LAK on r2SCAN geometries gives heavily Al-doped ZnO (P6₃mc) at a doping level of 5.9×10²⁰ cm⁻³ (1.39% of Zn replaced) (periodic array of neutral dopants, at the undoped r2SCAN lattice, no spin-orbit coupling) (remark: not checked against measurements) a ratio of free-electron concentration to dopant concentration of 1.
LAK on r2SCAN geometries gives the β polymorph of Ga₂O₃ (C2/m) with 9.5×10²⁰ tin atoms per cm³ in place of 2.5% of its gallium atoms (periodic array of neutral dopants, site beside 6 O, at the undoped r2SCAN lattice, no spin-orbit coupling) (remark: not checked against measurements) a ratio of free-electron concentration to dopant concentration of 1.